[r2SCAN+rVV10] cubic Ag3CuTeS(110) surface in I213, #199 (remark: may be polar): E_surf = 0.5 J m⁻²
[r2SCAN+rVV10] tetragonal Cu3CdAs4(211) surface in I-42m, #121 (remark: perhaps lowered by a distortion): E_surf = 0.2 J m⁻²